## Ag₃In₆Sr₂ (P-62m)
r²SCAN results
remark: metallic, and in good metals electrons carry most of the heat
bulk over shear modulus: 2.50
longitudinal sound speed: 3.36 km/s
transverse sound speed: 1.72 km/s
mean sound speed: 1.92 km/s
Debye temperature: 192 K
minimum lattice thermal conductivity: 0.43 W/(m K)

## AlAu₃Ca₄ (Pmm2)
r²SCAN results
remark: metallic, and in good metals electrons carry most of the heat
bulk over shear modulus: 2.56
longitudinal sound speed: 3.37 km/s
transverse sound speed: 1.71 km/s
mean sound speed: 1.91 km/s
Debye temperature: 193 K
minimum lattice thermal conductivity: 0.43 W/(m K)

## Fe₃MnTa₄ (P4/mmm)
r²SCAN results
remark: metallic, and in good metals electrons carry most of the heat
bulk over shear modulus: 2.33
longitudinal sound speed: 5.05 km/s
transverse sound speed: 2.64 km/s
mean sound speed: 2.95 km/s
Debye temperature: 362 K
minimum lattice thermal conductivity: 0.98 W/(m K)

## Ca₂Cu₇Zn₃ (P2/m)
r²SCAN results
remark: metallic, and in good metals electrons carry most of the heat
bulk over shear modulus: 2.33
longitudinal sound speed: 4.76 km/s
transverse sound speed: 2.49 km/s
mean sound speed: 2.78 km/s
Debye temperature: 333 K
minimum lattice thermal conductivity: 0.88 W/(m K)

## AlRhTi (P-62m)
r²SCAN results
remark: metallic, and in good metals electrons carry most of the heat
bulk over shear modulus: 2.46
longitudinal sound speed: 6.36 km/s
transverse sound speed: 3.27 km/s
mean sound speed: 3.66 km/s
Debye temperature: 442 K
minimum lattice thermal conductivity: 1.2 W/(m K)

## Ge₂MnS₁₄Y₆ (P3)
r²SCAN results
bulk over shear modulus: 2.12
longitudinal sound speed: 5.10 km/s
transverse sound speed: 2.74 km/s
mean sound speed: 3.06 km/s
Debye temperature: 329 K
minimum lattice thermal conductivity: 0.77 W/(m K)

## B₂La₃Pd₁₃ (P6/mmm)
r²SCAN results
remark: metallic, and in good metals electrons carry most of the heat
bulk over shear modulus: 2.69
longitudinal sound speed: 4.62 km/s
transverse sound speed: 2.31 km/s
mean sound speed: 2.59 km/s
Debye temperature: 298 K
minimum lattice thermal conductivity: 0.77 W/(m K)

## Ba₃Bi₄Sc₂ (C2/m)
r2SCAN+rVV10 results
bulk over shear modulus: 1.86
longitudinal sound speed: 2.70 km/s
transverse sound speed: 1.51 km/s
mean sound speed: 1.68 km/s
Debye temperature: 148 K
minimum lattice thermal conductivity: 0.28 W/(m K)

## AgPdSbO4 (Imma)
r²SCAN results
bulk over shear modulus: 4.34
longitudinal sound speed: 4.75 km/s
transverse sound speed: 1.99 km/s
mean sound speed: 2.25 km/s
Debye temperature: 281 K
minimum lattice thermal conductivity: 0.85 W/(m K)

## CaMgZn₁₁ (C2/m)
r²SCAN results
remark: metallic, and in good metals electrons carry most of the heat
bulk over shear modulus: 1.82
longitudinal sound speed: 4.49 km/s
transverse sound speed: 2.53 km/s
mean sound speed: 2.82 km/s
Debye temperature: 333 K
minimum lattice thermal conductivity: 0.84 W/(m K)

## C₁₀H₂₂Cl₂N₂O₄ (P-1)
r2SCAN+rVV10 results
bulk over shear modulus: 3.11
longitudinal sound speed: 3.63 km/s
transverse sound speed: 1.72 km/s
mean sound speed: 1.93 km/s
Debye temperature: 276 K
minimum lattice thermal conductivity: 0.90 W/(m K)

## ordered Zr₀.₅Ti₀.₅S₃ (Pm)
r2SCAN+rVV10 results
bulk over shear modulus: 1.64
longitudinal sound speed: 4.75 km/s
transverse sound speed: 2.76 km/s
mean sound speed: 3.06 km/s
Debye temperature: 336 K
minimum lattice thermal conductivity: 0.78 W/(m K)

## As₄Hf₂Pd₄Zr (Pm)
r²SCAN results
remark: metallic, and in good metals electrons carry most of the heat
bulk over shear modulus: 2.44
longitudinal sound speed: 4.63 km/s
transverse sound speed: 2.38 km/s
mean sound speed: 2.67 km/s
Debye temperature: 303 K
minimum lattice thermal conductivity: 0.76 W/(m K)

## C₉H₁₀HoN₃O₉ (P-1)
r2SCAN+rVV10 results
bulk over shear modulus: 2.39
longitudinal sound speed: 4.24 km/s
transverse sound speed: 2.20 km/s
mean sound speed: 2.46 km/s
Debye temperature: 343 K
minimum lattice thermal conductivity: 1.1 W/(m K)

## Ru7IrO16 (Immm)
r²SCAN results
bulk over shear modulus: 2.45
longitudinal sound speed: 7.33 km/s
transverse sound speed: 3.77 km/s
mean sound speed: 4.22 km/s
Debye temperature: 574 K
minimum lattice thermal conductivity: 1.7 W/(m K)

## CLa₆N₃O₂ (C2/m)
r²SCAN results
remark: metallic, and in good metals electrons carry most of the heat
bulk over shear modulus: 1.86
longitudinal sound speed: 5.58 km/s
transverse sound speed: 3.12 km/s
mean sound speed: 3.48 km/s
Debye temperature: 391 K
minimum lattice thermal conductivity: 0.94 W/(m K)

## S₂Sc₅Se₅ (C2/m)
r²SCAN results
remark: metallic, and in good metals electrons carry most of the heat
bulk over shear modulus: 1.92
longitudinal sound speed: 5.52 km/s
transverse sound speed: 3.06 km/s
mean sound speed: 3.41 km/s
Debye temperature: 366 K
minimum lattice thermal conductivity: 0.84 W/(m K)

## Al₂Ca₈Zn (C2/m)
r²SCAN results
bulk over shear modulus: 1.54
longitudinal sound speed: 4.84 km/s
transverse sound speed: 2.86 km/s
mean sound speed: 3.17 km/s
Debye temperature: 297 K
minimum lattice thermal conductivity: 0.58 W/(m K)

## CuMn₂Pd₅ (I4/mmm)
r²SCAN results
remark: metallic, and in good metals electrons carry most of the heat
bulk over shear modulus: 2.63
longitudinal sound speed: 4.89 km/s
transverse sound speed: 2.46 km/s
mean sound speed: 2.76 km/s
Debye temperature: 337 K
minimum lattice thermal conductivity: 0.92 W/(m K)

## Al₂Ru₃Si (Cmmm)
r²SCAN results
remark: metallic, and in good metals electrons carry most of the heat
bulk over shear modulus: 1.84
longitudinal sound speed: 7.10 km/s
transverse sound speed: 3.99 km/s
mean sound speed: 4.44 km/s
Debye temperature: 564 K
minimum lattice thermal conductivity: 1.5 W/(m K)

## CoPPd₅ (P4/mmm)
r²SCAN results
remark: metallic, and in good metals electrons carry most of the heat
bulk over shear modulus: 2.78
longitudinal sound speed: 5.12 km/s
transverse sound speed: 2.52 km/s
mean sound speed: 2.83 km/s
Debye temperature: 345 K
minimum lattice thermal conductivity: 0.95 W/(m K)

## CoCuO₈P₂ (P2₁/m)
r2SCAN+U results
bulk over shear modulus: 1.48
longitudinal sound speed: 5.27 km/s
transverse sound speed: 3.14 km/s
mean sound speed: 3.48 km/s
Debye temperature: 454 K
minimum lattice thermal conductivity: 1.2 W/(m K)

## FeIrO₆Sc (P-31c)
r2SCAN+U results
bulk over shear modulus: 2.06
longitudinal sound speed: 6.68 km/s
transverse sound speed: 3.63 km/s
mean sound speed: 4.05 km/s
Debye temperature: 544 K
minimum lattice thermal conductivity: 1.6 W/(m K)

## InAlS2 (C2/m)
r2SCAN+rVV10 results
bulk over shear modulus: 1.57
longitudinal sound speed: 3.59 km/s
transverse sound speed: 2.11 km/s
mean sound speed: 2.33 km/s
Debye temperature: 240 K
minimum lattice thermal conductivity: 0.52 W/(m K)

## AuCu₄Ga₂ (Immm)
r²SCAN results
remark: metallic, and in good metals electrons carry most of the heat
bulk over shear modulus: 3.06
longitudinal sound speed: 4.29 km/s
transverse sound speed: 2.05 km/s
mean sound speed: 2.30 km/s
Debye temperature: 286 K
minimum lattice thermal conductivity: 0.81 W/(m K)

## Y2FeSn4 (Amm2)
r²SCAN results
remark: metallic, and in good metals electrons carry most of the heat
bulk over shear modulus: 2.36
longitudinal sound speed: 3.90 km/s
transverse sound speed: 2.03 km/s
mean sound speed: 2.27 km/s
Debye temperature: 233 K
minimum lattice thermal conductivity: 0.53 W/(m K)

## In₅PdTi₄ (P4/mmm)
r²SCAN results
remark: metallic, and in good metals electrons carry most of the heat
bulk over shear modulus: 1.74
longitudinal sound speed: 4.73 km/s
transverse sound speed: 2.70 km/s
mean sound speed: 3.00 km/s
Debye temperature: 335 K
minimum lattice thermal conductivity: 0.80 W/(m K)

## BaPdSeO6 (P312)
r²SCAN results
bulk over shear modulus: 2.41
longitudinal sound speed: 5.58 km/s
transverse sound speed: 2.88 km/s
mean sound speed: 3.23 km/s
Debye temperature: 396 K
minimum lattice thermal conductivity: 1.1 W/(m K)

## BaBi2Al4O12 (I4/m)
r²SCAN results
bulk over shear modulus: 2.63
longitudinal sound speed: 5.89 km/s
transverse sound speed: 2.96 km/s
mean sound speed: 3.32 km/s
Debye temperature: 433 K
minimum lattice thermal conductivity: 1.3 W/(m K)

## Na2HPO3·5H2O (Pmn21)
r2SCAN+rVV10 results
bulk over shear modulus: 2.71
longitudinal sound speed: 5.29 km/s
transverse sound speed: 2.63 km/s
mean sound speed: 2.95 km/s
Debye temperature: 419 K
minimum lattice thermal conductivity: 1.3 W/(m K)

## GeLa₂Pd₂Sb (P-6m2)
r²SCAN results
remark: metallic, and in good metals electrons carry most of the heat
bulk over shear modulus: 2.83
longitudinal sound speed: 4.07 km/s
transverse sound speed: 1.99 km/s
mean sound speed: 2.24 km/s
Debye temperature: 229 K
minimum lattice thermal conductivity: 0.53 W/(m K)

## Nb6PdAu (Pm-3)
r²SCAN results
remark: metallic, and in good metals electrons carry most of the heat
bulk over shear modulus: 2.71
longitudinal sound speed: 5.33 km/s
transverse sound speed: 2.65 km/s
mean sound speed: 2.98 km/s
Debye temperature: 341 K
minimum lattice thermal conductivity: 0.88 W/(m K)